DFT results

Heusler LuCu2In (Fm-3m), (110) surface, 7.0 Å film / DFT (PBE) / density of states within about 0.2 eV of the Fermi level 0.612 states/eV per atom
rhombohedral palladium(II) bromide (No. 166), sheet, 2 layers / DFT-LDA / density of states within about 0.2 eV of the Fermi level 1.787 states/eV per atom
orthorhombic OsPtO4(010) slab (No. 65), 9.7 Å film / RPBE / density of states within about 0.2 eV of the Fermi level 0.859 states/eV per atom
trigonal CoPdNi (No. 156) / r2SCAN meta-GGA / density of states within about 0.2 eV of the Fermi level 1.006 states/eV per atom / mean Fermi velocity 3.523 10⁵ m/s / spin polarisation near the Fermi level -71.57 % / largest spin moment on one atom 2.095 μB